Calculated properties

Calculations on AlBiFe2O6 in No. 146 (+3% [0001] uniaxial strain, lateral dimensions fixed) with PBEsol yield a total magnetic moment per atom of 0.0 μB per atom.
Calculations on CoOPdSe in No. 160 (with the lattice vectors of PdCoOTe) with r²SCAN yield a total magnetic moment per atom of 0.6 μB per atom.
With PBEsol, we obtain for Co3Cu4Pt in No. 156 (+2.4% biaxial strain parallel to (0001), zero out-of-plane strain) a total magnetic moment per atom of 0.6 μB per atom.
With HSE06, we obtain for NiO in No. 225 (remark: not the ground state) a total magnetic moment per atom of 1.0 μB per atom.